Computed values

## trigonal tellurium(0001) surface, film 5.9 angstroms in thickness
GGA-PBE results
valence band maximum below the vacuum level: 5.3 eV
experiment: Te (P3121): ionisation energy = 4.9 eV (photoemission threshold)

## Al₄N₃F₃(100) surface [C2, #5], film 12.2 angstroms in thickness
GGA-PBEsol results
valence band maximum below the vacuum level: 4.8 eV

## AgSnTeSe(11-20) surface [R3m, #160], film 8.4 angstroms in thickness
GGA-PBE results
valence band maximum below the vacuum level: 5.0 eV

## MgZnBrCl₃, sheet
PBEsol+D3(BJ) results
valence band maximum below the vacuum level: 7.5 eV